Calculated properties

crystal; system; functional; result
uncharged aqueous species [Zn(C2H4NO2)2(H2O)2]; "octahedral, singlet, ligand bound by 2 amine N and 2 carboxyl O; ligand, in any protonation state: glycinate"; B3LYP-D4/C-PCM with 12 explicit outer waters; "mean coordination bond length ⟨Zn–N(amine)⟩ 2.115 angstrom; avg. d(Zn–O_carboxyl) 2.162 angstrom; Zn–water bond distance (avg.) 2.196 angstrom; H-bond count with outer waters (solute as donor) 5; number of HOH···solute hydrogen bonds from the outer waters 7"
aqueous [Zn(NH2OH)(OH)(H2O)4]⁺; "octahedral, singlet, ligand bound by 1 amine N, protonated at O on N; ligand, in any protonation state: hydroxylamine"; B3LYP-D4/C-PCM with 12 explicit outer waters; "mean coordination bond length ⟨Zn–N(amine)⟩ 2.172 angstrom; average Zn–OH bond length 2.072 angstrom; Zn–water bond distance (avg.) 2.179 angstrom; H-bond count with outer waters (solute as donor) 9; number of HOH···solute hydrogen bonds from the outer waters 5"